According to RPBE ΔSCF on r2SCAN+rVV10 geometries, a surface Mo atom (bonded to 10 Mo, and to O of the adsorbate; 0.1 Å above the adsorbate-free surface's top heavy atom; one of 3 alike) beside reacted RuO4 (split into ORu (on Mo) and 3 × O (on Mo)) on clean Mo(110) (0.89 nm⁻² coverage) (remark: its lab check passed, but had no case like this; other products may be lower) has a Mo 3d5/2 core-electron binding energy (CEBE) from EF on a scale anchored to one measured line of 227.98 eV and an EB(Mo 3d5/2) − EB(substrate Mo 3d5/2) of 0.08 eV.